Simulation summary

Hf2RuPd (space group Fm-3m) by PET-OMat-S (machine-learned potential) -> bulk modulus 171 GPa
Ti4GaPb (space group P-6m2) by HSE03 -> bulk modulus 124 GPa